Computed values

When BaCuSbSe3 (P21/m, #11) is calculated with DFT-PBEsol, the average volume per atom is 26.4 Å^3/atom. We ran DFT-r2SCAN on CsLaTe2 (R-3m, #166) and found that its average volume per atom is 43.9 Å^3/atom. We ran HSE06+D3 on At4MgSn (C2/m, #12) and found that its average volume per atom is 41.5 Å^3/atom. We ran PET-OMat-S (machine-learned potential) on CaIrNiP2 (I-4m2) and found that its average volume per atom is 15.4 Å^3/atom.